Computed values

When gaseous YMe2⁻ (singlet, anion of: dimethylyttrium) is calculated with ωB97M-V//ωB97X-D3(BJ), the singlet–triplet electronic energy gap (ET − ES) is 0.76 eV. We ran LAK on r2SCAN geometries on an O atom (neighbours In at 2.09 Å (which has 4 O), In at 2.19 Å (5 O), In at 2.37 Å (6 O), In at 2.46 Å (6 O); 2.35 Å from the defect) at an O vacancy (charge +1; the missing O was bonded to 4 In; nearest metals In at 2.0 Å, In at 2.2 Å, In at 2.3 Å, In at 2.7 Å and In at 3.4 Å) in amorphous In2O3 (remark: a learned potential made the glass; it may ionize in a larger cell; this form is never the stable one in HSE06) and found that its s-projected atomic spin population (PAW sphere) is 0.004 electrons and its p-electron spin moment of the atom within its PAW sphere is 0.048 electrons. We ran RPBE on PBEsol geometries on Ti on Cu's site at the 1/2⟨110⟩ edge dislocation in Cu (space group Fm-3m) (b = 1/2⟨110⟩, ξ ∥ ⟨112⟩, (111) glide plane, defect repeated periodically every 8.7 Å along the line) (remark: the same calculation in r2SCAN missed its lab check) and found that its Eb to the dislocation, positive if attractive is 0.17 eV. We ran r2SCAN + T-matrix and Boltzmann transport on C on Ga's site in zinc-blende GaP (space group F-43m) (charge -1, C relaxed off the site, no free-carrier scattering, 1e20 defects/cm³) (remark: this method missed its lab check on dopants that give free carriers; the defect's scattering is probably a little low) and found that its mean phonon-defect scattering rate τ⁻¹ at a frequency of 0.5 THz is 0.021 ns⁻¹, its mean phonon-defect scattering rate τ⁻¹ at a frequency of 1 THz is 0.39 ns⁻¹, its mean phonon-defect scattering rate τ⁻¹ at a frequency of 1.5 THz is 2.8 ns⁻¹, its mean phonon-defect scattering rate τ⁻¹ at a frequency of 2 THz is 18 ns⁻¹ and its mean phonon-defect scattering rate τ⁻¹ at a frequency of 3 THz is 59 ns⁻¹. When Mo-substitutional In in freestanding ML 2H-MoTe2 is calculated with HSE06 (remark: the defect holds the carrier little better than the perfect sheet does; such values missed their lab check), the (-2/-1) level relative to the valence band maximum is 1.43 eV, the (-2/-1) level's depth below the conduction band minimum is 0.14 eV and the absolute (-1/-2) transition level (vacuum level = 0) is -3.78 eV. When a Mo_In center in zinc blende InSb (space group F-43m) is calculated with DD-RSH-CAM (remark: this method missed its lab check), the most positive stable charge is 1 e and the lowest stable charge state q is 0.00 e. When Hf_Zr point defect in suspended monolayer 1T-ZrSe2 is calculated with r2SCAN+rVV10, the favoured charge state q for EF in the middle of the gap is 0.00 e. When GeH4 on the bare ruthenium (0001) surface (coverage 0.99 per nm², reacted: split into GeH (on Ru) and 3 × H (on Ru), 3 Ge-H bonds opened) is calculated with RPBE (remark: the same calculation in r2SCAN+rVV10 missed its lab check), the reactive adsorption energy from the gas (negative if exothermic) is -2.96 eV. We ran r2SCAN on a Ga atom (bonded to 4 O; 3.55 Å from the defect) at an O vacancy holding one H (charge +1; as H on metal; the missing O was bonded to 2 In, 1 Ga and 1 Zn; nearest metals Ga at 1.7 Å, In at 2.4 Å, Zn at 2.6 Å, In at 2.8 Å and Zn at 3.2 Å) in am-InGaZnO4 (remark: not checked against measurements; a learned potential made the glass; without the cell's charged background, about 0.2 eV higher per unit of positive charge; with the core hole its sign may differ) and found that its initial-state Ga 1s binding energy relative to the average for gallium in the defect-free film is -0.12 eV and its Ga 1s BE shift (initial state only, same atom, defective minus pristine) is -0.06 eV. We ran ωB97M-V//PBE0-D3(BJ) on the gas-phase reaction GaBr2 → GaBr + Br (remark: not checked against measurements) and found that its bond dissociation enthalpy at 298 K is 137.1 kJ mol⁻¹, its ΔG (298 K, 1 bar) is 106 kJ mol⁻¹, its ΔG (500 K, 1 bar) is 85 kJ mol⁻¹ and its ΔG (700 K, 1 bar) is 63 kJ mol⁻¹. When a Ta_Rh center in face-centered cubic Rh is calculated with PBEsol (remark: this method missed its lab check), the triply degenerate eigenvalue of the elastic dipole tensor (> 0 for dilatation of the crystal) is 6.5 eV. We ran r2SCAN+rVV10 on a C atom (in C3H7Cl3MoO; bonded to H, O and 2 C) of the adsorbed product of the step O-MoCl4* + iPrOH → O-MoCl3(OiPr)* + HCl (earlier: MoCl5 binds at O-H and loses Cl as HCl) on hydroxylated α-cristobalite SiO2(101) (single silanols, 4.9 OH/nm²) (surface concentration Γ = 0.61 nm⁻²) (remark: the product may have lower forms) and found that its C–H bond length is 1.10 Å, its C–O bond length is 1.43 Å, its minimum C–C bond length is 1.51 Å, its longest C–C bond is 1.52 Å and its height h above the top non-H atom of the adsorbate-free slab is 2.7 Å. When the Zn_Si-Fe_i associate in diamond cubic Si (space group Fd-3m) (charge -1, spin 3/2, about C3v symmetry, nucleus: Si with 4 Si at 2.35 to 2.39 Å and 1 Fe at 2.80 Å, 2.8 Å from the atom with the most spin, mean of 3 alike) is calculated with PBEsol on HSE06 geometries (remark: the isotropic part lacks core polarization), the Fermi-contact hyperfine coupling a for silicon-29 is -6.81 MHz and the anisotropic HF interaction constant b for ²⁹Si (defined by A∥ = a + 2b) is 0.56 MHz. We ran r2SCAN + T-matrix and Boltzmann transport on a Hf_C center in 4H-SiC (4H phase, 1×10²⁰ cm⁻³ of off-center Hf_C(h) in the +2 charge state, akin to a vacancy-interstitial complex, without electron-phonon scattering, orientationally averaged) (remark: this method missed its lab check on dopants that give free carriers; the defect's scattering is probably a little low) and found that its phonon thermal conductivity at 300 K with mean free paths limited to 20 nm by boundary scattering is 19.0 W/(m K), its phonon thermal conductivity at 300 K with mean free paths limited to 100 nm by boundary scattering is 31.6 W/(m K) and its phonon thermal conductivity at 300 K with mean free paths limited to 1000 nm by boundary scattering is 44.2 W/(m K). When the reaction Hf(NMe2)4* → Hf vacancy + Hf(NMe2)4(g) at a top Hf atom (originally bonded to 4 O and 3 Cl) on Cl-terminated m-HfO2(-111) (9.2 Cl nm⁻²) (1.31 nm² surface cell) is calculated with r2SCAN+rVV10 (remark: not checked against measurements; a state may be metastable; includes the strain of a crowded layer; may include a rearrangement of the surface), the energy change on desorption of the etch product is 1.02 eV. We ran DD-r2SCAN on a Co_i center in alpha-Al2O3 (overall spin moment 3 μB when the defect charge is +2, 2 μB when it is +1) (remark: such values missed their lab check) and found that its E_rel (q = +2, from the q = +1 geometry) is 1.34 eV, its Huang–Rhys factor in charge state +2, starting from the geometry of charge state +1 is 16, its accepting-mode phonon energy ħΩ for charge state +2, along the +2/+1 configuration coordinate is 79 meV, its E_rel (q = +1, from the q = +2 geometry) is 1.32 eV, its Huang–Rhys factor in charge state +1, starting from the geometry of charge state +2 is 15 and its accepting-mode phonon energy ħΩ for charge state +1, along the +2/+1 configuration coordinate is 78 meV. We ran RPBE//r2SCAN+rVV10 on the reaction Y(HCOO)2* + HCOOH(g) → Y(HCOO)3* + H* (on O) at a top Y atom (originally bonded to 5 O) on clean bixbyite Y2O3(111) (1.94 nm² surface cell) (remark: not checked against measurements; a state may be metastable) and found that its energy of reaction for ligand uptake is -0.75 eV. We ran scalar-relativistic CCSD(T) on the Se–Pd pair (neutral atoms, isolated) (state: lowest found, energy reference: free atoms) (remark: not checked against measurements) and found that its interaction energy at a separation of 1 Å is 174.6 eV, its interaction energy at a separation of 1.1 Å is 106.8 eV, its interaction energy at a separation of 1.2 Å is 65.38 eV, its interaction energy at a separation of 1.3 Å is 39.73 eV, its interaction energy at a separation of 1.4 Å is 23.71 eV and its interaction energy at a separation of 1.5 Å is 13.57 eV. When a N_O center in monoclinic ZrO2 (charge +4, at a 3-fold site of O, C1 symmetry, local vibrational mode: the highest of 2) is calculated with PBEsol at r2SCAN's lattice (remark: its lab check passed, but had no case like this), the harmonic vibrational wavenumber is 1100 1/cm. We ran r2SCAN + T-matrix and Boltzmann transport on a substitutional Mn impurity in cubic C (space group Fd-3m) (charge state -1, free-carrier scattering neglected, defect concentration 1 × 10²⁰ cm⁻³) (remark: this method missed its lab check on dopants that give free carriers) and found that its κ_lat(200 K) is 1070 W/(m K), its κ_lat(400 K) is 511 W/(m K) and its κ_lat(600 K) is 432 W/(m K). When HfO2:Ca (Pca2₁, 3.12% cation-site substitution, 1.56% of O sites vacant for charge balance) ((001)-oriented film at +2% epitaxial strain, biaxial, one Hf31CaO63 special quasirandom structure, uniform switching in which polar layers become spacers and vice versa) is calculated with PBEsol (remark: the same calculation in r2SCAN+rVV10 missed its lab check; real films switch at far lower fields), the intrinsic coercive field from max. dE/dP along the path, forward switching is 24.4 MV/cm and the intrinsic coercive field for backward switching, from the steepest slope of the energy path is 16.4 MV/cm. When the gas-phase dissociative ionization e⁻ + GaCl2(NEtMe) → GaCl2⁺ + NEtMe + 2 e⁻ is calculated with r2SCAN-D4//ωB97X-D3(BJ) (remark: not checked against measurements), the thermochemical onset at 0 K is 11.15 eV. We ran rev-vdW-DF2 on an adlayer of atomic Ta on Si-terminated TaSi2(10-12) (1.53 nm² cell) (remark: the surface itself rearranges; lies above a mixture of thinner and denser layers in rev-vdW-DF2; may be far too high, as forms that rebuild the surface were set aside) and found that its work function Φ at 5.9 nm⁻² is 4.14 eV, its Bader net charge per adsorbed species (mean) at 5.9/nm² is 0.60 e, its work function Φ at 9.8 nm⁻² is 4.00 eV, its Bader net charge per adsorbed species (mean) at 9.8/nm² is 0.46 e, its work function Φ at 15.7 nm⁻² is 4.39 eV and its Bader net charge per adsorbed species (mean) at 15.7/nm² is 0.28 e. We ran ωB97M-V//ωB97X-D3(BJ) on the gas-phase dissociation Zn(NHMe)2 → Zn(NHMe) + NHMe (remark: not checked against measurements) and found that its energy required to break the bond at T = 0 K is 3.27 eV. We ran ωB97M-V//ωB97X-D3(BJ) on the gas-phase dissociative electron attachment e⁻ + SnMe3(acac) → SnMe3⁻ + acac (acac: acetylacetonato) (remark: not checked against measurements) and found that its thermochemical onset at 0 K is 1.72 eV. When gaseous chd (name: 1,3-cyclohexadiene) is calculated with CCSD(T)//ωB97X-D3(BJ), the vertical IP is 8.50 eV and the adiabatic IP is 8.23 eV. When the V_Al-V_O associate in rhombohedral LaAlO3 (most favourable atomic arrangement for each defect charge) is calculated with r2SCAN (remark: rough, as the host's stress is far from linear; not checked against measurements), the lowest of the three principal elastic dipole components, charge -3, Fermi level pinned to the VBM (positive = lattice dilation) is 1.9 eV, the second-largest principal value of the elastic dipole tensor Pij at q = -3 with the Fermi level at the valence band edge (positive sign for expansion) is 10.7 eV and the highest principal component of the elastic dipole tensor, P_max (charge state -3, Fermi level at the valence band maximum, positive for expansion of the host) is 11.8 eV. When SiH3Br bound to the Si-terminated (210) face of TiSi (unit cell with b < c < a) is calculated with RPBE//rev-vdW-DF2 (remark: the same calculation in rev-vdW-DF2 missed its lab check on binding energies), the harmonic ΔG_ads at 200 °C, 10 Pa is 0.62 eV, the harmonic ΔG_ads at 300 °C, 10 Pa is 0.88 eV and the harmonic ΔG_ads at 400 °C, 10 Pa is 1.13 eV. When Hf(NO3)4 adsorbed on a full inhibitor layer of acetylacetone (enol) (bound by Hacac + NH2* → C5H7O2* + NH3; 3.4 per nm²), less one molecule per cell, on amorphous Si3N4 with surface densities of 4.3 NH2 and 4.3 NH per nm² (supercell area 1.16 nm², p_gas = 10 Pa) is calculated with transition-state theory on optB88-vdW//r2SCAN+rVV10 (remark: not checked against measurements; one patch of a glass that a learned potential made; the slab has a lower form; with estimated vibrations), the log10 of the equilibrium fractional coverage by the intact molecule at 250 °C, ignoring reactions is -0.2. We ran rev-vdW-DF2//r2SCAN+rVV10 on the reaction [C4H9S]* + MoO2Cl2 → Cl* + [C4H9S]MoO2Cl at a full inhibitor layer of butanethiol (bound by BuSH + OH* → C4H9S* + H2O; 4.1 per nm²) on OH-terminated a-WO3 (4.1 OH/nm²) as a model for tungsten native oxide (1.46 nm² supercell) (remark: not checked against measurements; one patch of a glass that a learned potential made) and found that its reaction energy to the adsorbed products, relative to the separated reactants is -0.35 eV. When the aqueous binding of C3H2O4²⁻ to [Cu(H2O)6]²⁺ yielding [Cu(C3H2O4)(H2O)3] + 3 H2O (ligand, in any protonation state: malonate) is calculated with PBE0-D3(BJ)/SMD//B3LYP-D4 with no outer waters (remark: the same calculation in ωB97M-V/SMD missed its lab check; the method's mean absolute error on like measurements is 8.8 log units), the log K for binding at 25 °C is 19.8. When antipolar orthorhombic (Pbca) HfO2 where Si occupies 6.25% of the cation sites and uncompensated vacancies occupy 3.12% of the O sites (fully relaxed, single Hf30Si2O62 SQS) is calculated with r2SCAN (remark: not checked against measurements), the calculated band-gap energy (counting any defect levels) is 1.7 eV.